## Ni11Ge2Se4 [P4mm, no. 99]
r2SCAN+rVV10 results
N_3d(EF) of Ni in states/(eV·Ni atom): 0.50
N_4s(EF) of Ge in states/(eV·Ge atom): 0.010
N_4p(EF) of Ge in states/(eV·Ge atom): 0.16
N_4p(EF) of Se in states/(eV·Se atom): 0.36

## Pd4YSr2Sb3 [P-4m2, no. 115]
r2SCAN results
electric field gradient Vzz at Sr: 2.33 ×10²¹ V/m²
EFG asymmetry parameter η at the Sr site: 0.71
magnitude of CQ(Sr): 17.2 MHz
Sr NQR frequency ν_NQR (highest line): 2.74 MHz
electric field gradient Vzz at Y: 7.51 ×10²¹ V/m²
EFG asymmetry parameter η at the Y site: 0.00